Compound, Case, Method, Remark, Result
an O vacancy near the interface of amorphous Al2O3 on amorphous InGa3Zn2O8, "5.0 Å into the amorphous InGa3Zn2O8 from interface 1, at a site bonded to 2 Ga + 2 Zn", HSE06, one site in one model; a metastable level; the glass itself may hold the carrier; includes a wider rearrangement of the stack; this method missed its lab check, (+1/0) charge transition level above the a-InGa₃Zn₂O₈ VBM 2.06 eV; trap level (+1/0) below EC of a-InGa₃Zn₂O₈ 0.80 eV; (+1/0) charge transition level above the a-Al₂O₃ VBM 1.83 eV; trap level (+1/0) below EC of a-Al₂O₃ 3.61 eV
defect complex of an oxygen vacancy and an added nitrogen atom near the a-HfO₂/a-InGa₃Zn₂O₈ heterointerface, "z = 5.8 Å into amorphous HfO₂, with z = 0 at interface 1", HSE06, one site in one model; one charge is only metastable; includes a wider rearrangement of the stack; this method missed its lab check, (+2/+1) charge transition level above the a-InGa₃Zn₂O₈ VBM 3.02 eV